Br2Cs3I5In2 (No. 139); r2SCAN+rVV10; field gradient Vzz (In) 1.31 ×10²¹ V/m²; field gradient's asymmetry (In) 0.00; quadrupole coupling size (In) 24.4 MHz; highest NQR line (In) 4.06 MHz; field gradient Vzz (Br) 15.5 ×10²¹ V/m²; field gradient's asymmetry (Br) 0.00
ordered BaZn2Sn0.5Si1.5 (No. 99); DFT (r2SCAN); formation energy -0.36 eV/atom
AgInO8Se2 (No. 148); DFT (r2SCAN); field gradient Vzz (Ag) 1.68 ×10²¹ V/m²; field gradient's asymmetry (Ag) 0.00; field gradient Vzz (In) -2.30 ×10²¹ V/m²; field gradient's asymmetry (In) 0.00; quadrupole coupling size (In) 42.9 MHz; highest NQR line (In) 7.15 MHz
F6K2Rh (No. 164); hybrid DFT (HSE06); theoretical least direct gap 2.36 eV
Ag4NiO6Te (No. 2); r2SCAN+U; other spins edge below the valence band top 0.12 eV; other spins edge above the conduction band bottom 0.04 eV
CrO7SbY2 (No. 74); r2SCAN+U; electron mass (along b) 0.60 m_e; electron mass (along c) 0.63 m_e; electron mass (along a) 0.95 m_e
C8H8CuN2O6 (No. 14); r2SCAN+rVV10; magnetic moment 0.04 μB/atom
Al4Au6La (No. 187); DFT (r2SCAN); interband ε2 (3 eV) 13; interband ε2 (5 eV) 6.1